Simulation summary

compound; space group; functional; remark; ΔEf [eV per atom]; measured
Zr₃Pt₂; P-3m1; PET-MAD-S 1.6 (machine-learned potential); doubtful: it relaxed to a cell whose proportions differ from the given one's by over 8%; -0.8; -
Ti₃W; Amm2; r2SCAN meta-GGA; -; 0.1; -
In₃AlAs₃N; R3m; HSE06 hybrid DFT; -; -0.2; -
SeO₂; Aea2; r2SCAN+D3(BJ); -; -0.6; SeO2 (P42/mbc): formation enthalpy -53.8 kcal/mol (298 K)
Ag2HgSiTe4; I-42m; WC; doubtful: it includes the strain energy of another functional's geometry; 0.0; -
In₇P₂As₂Sb₃; R3m; PBEsol+D3; -; -0.1; -
Ti₂CuNi₃Al₂; P-4m2; HSE06 hybrid DFT; -; -0.6; -
Ra2LaPO6; Fm-3m; optB88-vdW; -; -3.0; -
CoNi₂In₃; P4/mmm; LAK; doubtful: it includes the strain energy of another functional's geometry; 0.1; -
Pb₅SnTe₆; C2/m; HSE06 hybrid DFT; -; -0.4; -
V2Zn2C; R-3m; DFT (PBEsol); -; -0.3; -
Hf₃STe₄Se; P1; rVV10; -; -1.0; -
Hf₂ZrSnSe₂S₆; Cm; rVV10; -; -1.3; -
SrMgIn2; Fm-3m; r2SCAN meta-GGA; -; -0.4; -
Sc2SbTe; P4/mmm; HSE06 hybrid DFT; -; -1.2; -
MoWIrNi; Fmmm; r2SCAN meta-GGA; -; -0.1; -
RbCsPtC₂; P3m1; DFT-LDA; -; 0.0; -
TaB2; Pmmn; DFT (PBEsol); -; -0.3; TaB2 (P6/mmm): formation enthalpy -50 kcal/mol (298 K)
CaBiAlO₄; C2/m; r2SCAN+D3(BJ); doubtful: it includes the strain energy of another functional's geometry; -2.5; -
Sn₄Te₃Se; C2; HSE06 hybrid DFT; -; -0.1; -
In₄BAs₃Sb₂; R3m; WC; doubtful: it includes the strain energy of another functional's geometry; 0.2; -
Ag2GeTe3; Cmc21; DFT-LDA; doubtful: it includes the strain energy of another functional's geometry; 0.1; -
Ba₂RuH₆; Fm-3m; DFT (PBEsol); -; -0.6; -
SnHf2SiO8; Immm; DFT (PBEsol); -; -2.8; -